Calculated properties

According to TASK on r2SCAN geometries, cubic ZnS (F-43m) with Br on 1.56% of the S sites (4.0×10²⁰ cm⁻³) (periodic array of neutral dopants, at the undoped r2SCAN lattice, no spin-orbit coupling) (remark: not checked against measurements) has a shift of the valence band maximum on doping, referenced to the host atomic cores of -0.021 eV, a spectral weight retained by the valence band edge of 97 %, a bromine character of the valence band edge of 0.3 %, a doping-induced conduction band edge shift (aligned at the host cores) of -0.063 eV, a conduction-band-edge spectral weight after doping of 99 % and a Br contribution to the conduction band minimum of 0.7 %. At the r2SCAN on r2SCAN+rVV10 geometries level, a C atom (in C4H13AlNO; bonded to 2 H, N and C) of the adsorbed product of the step O-AlH2(NEtMe2)* + H2O → O-AlH(OH)(NEtMe2)* + H2 (earlier: AlH3(NEtMe2) binds at O-H and loses H as H2) on hydroxylated α-Al₂O₃(0001) slab carrying 15.3 bridging OH groups per square nanometer of surface (coverage 0.73 per nm²) (remark: the product may have lower forms) shows a Bader charge on C in the ground state of 0.37 e, a Bader charge of C with the core hole (hole charge included) of -0.78 e and an adsorbate's uptake of Bader electrons in response to core ionisation (overstates the charge transfer) of 0.09. According to HSE06, As on Si's site near the interface of pseudomorphic Si0.75Ge0.25 on Si(001) (2.1 Å into the Si0.75Ge0.25 from interface 1, at a site bonded to 4 Si) (remark: one site in one model; shallow levels aren't counted) has a thermodynamically stable charge state for all Fermi levels in the Si₀.₇₅Ge₀.₂₅ gap of 1 e. According to r²SCAN, an O atom (bonded to 1 In and 3 Zn; 3.60 Å from the defect) at interstitial H (charge +1; as a hydroxyl; nearest metals Zn at 2.2 Å, Zn at 2.3 Å, Zn at 2.5 Å, Zn at 2.8 Å and Zn at 2.9 Å) in amorphous In-Zn oxide (In:Zn = 1:5) (remark: not checked against measurements; a learned potential made the glass; without the cell's charged background, about 0.2 eV higher per unit of positive charge; with the core hole its sign may differ) has an initial-state O 1s core-level binding energy shift relative to the O average in the defect-free film of 0.72 eV and a ΔEB(O 1s, initial state) with respect to the same site in the defect-free cell of 0.41 eV. According to r2SCAN+rVV10, a 4-atom Sn cluster on bare W-terminated WC(0001) (lowest heaped or upright form) has a minimum Sn-Sn interatomic distance in the cluster of 2.89 Å, a shortest interatomic distance to W in the surface of 2.65 Å, a qB(cluster) of -0.24 e, a net Hirshfeld spin moment of the cluster of 0.0 μ_B and a binding energy of the cluster to the surface, relative to the free cluster in the same frozen geometry (positive if bound) of 9.06 eV. According to PBEsol on r2SCAN+rVV10 geometries, Mg/W-substituted SrZrO₃ in the perovskite structure (1 Zr-site Mg and 1 Zr-site W per 8 f.u.) (lowest arrangement found, stress-free, space group P-1, pseudocubic axes a ≤ b ≤ c) (remark: this method missed its lab check) has an optical dielectric constant along the a axis of 4.68, an ε^∞_bb of 4.70 and a high-frequency dielectric constant along c of 4.67. At the PBEsol on rescaled r2SCAN geometries level, a freestanding 1.05 nm (100) film of cubic AlOs [Pm3̄m] (7 atomic layers, both faces Al-terminated, 300 K, current along [011]) (remark: not checked against measurements) shows a Sharvin conductance per width GSh/W at a Fermi-level offset of -0.2 eV of 13.2 G₀/nm, a Sharvin conductance per width GSh/W at a Fermi-level offset of -0.1 eV of 13.1 G₀/nm, a Sharvin conductance per width GSh/W at a Fermi-level offset of +0.1 eV of 10.6 G₀/nm and a Sharvin conductance per width GSh/W at a Fermi-level offset of +0.2 eV of 8.25 G₀/nm. According to rev-vdW-DF2//r2SCAN+rVV10, initially bare Pd(100), after adsorbing 0.8 Cl per nm² (1.21 nm² cell) (remark: its electronic state is in doubt; r2SCAN+rVV10 missed its lab check on level shifts; r2SCAN+rVV10's magnetism here may be an artefact) has a work function of 5.41 eV and a Δφ vs. the unmodified surface of 0.02 eV. At the PBEsol level, zinc-blende-type Al₀.₇₅Sc₀.₂₅N alloyed with Mg and Si at cation fractions of 4.17% and 4.17%, respectively (stress-free, one quasi-random Al32Sc12Si2Mg2N48 cell) (remark: not checked against measurements) shows an a lattice parameter of 4.498 Å. According to r2SCAN+rVV10, the band of the in-plane vibration of H bonded to three Rh (the lower in wavenumber of 2 such; 2 modes per cell) at the reacting site after the step H2 → H* + H* (H2 dissociates at a bond to H) on bare Rh(111) (1.0 nm² cell) (remark: not checked against measurements; the product may have lower forms) has an absolute IR intensity A per cell (E-field perpendicular to the surface) of 0.0 km/mol. According to r2SCAN+rVV10, polar orthorhombic (Pca21) Hf₀.₅Zr₀.₅O₂ with Zn on 6.25% of the cation sites and W on 6.25% of the cation sites (stress-free, one quasi-random Hf14Zr14Zn2W2O64 cell, uniform polarization reversal with oxygen crossing the cation planes, through Pbcm) (remark: not checked against measurements) has a ΔEsw (switching barrier) of 130.5 meV per formula unit, an E_reversed − E_initial (dopants fixed in place) of 2.9 meV per formula unit and a half of the polarisation reversal 2P_s along the c-axis of 69.0 μC/cm². At the harmonic transition-state theory on optB88-vdW//rev-vdW-DF2 level, the reaction Mo((CH3)3CN)2(N(CH3)2)2* + H* → Mo((CH3)3CN)2(N(CH3)2)* + HN(CH3)2* on Si-terminated hexagonal MoSi2(10-11) (remark: the same calculation in rev-vdW-DF2 missed its lab check on barriers; a much lower path may exist; only an estimate, as no saddle converged) shows a log10(kf/s⁻¹) at 200 °C, per site at unit coverages of -4.4, a log10(kf/s⁻¹) at 300 °C, per site at unit coverages of -1.4, a log10(kf/s⁻¹) at 400 °C, per site at unit coverages of 0.7 and a 300 °C reverse rate constant per site at unit coverages, log10(k/s⁻¹) of -13.4.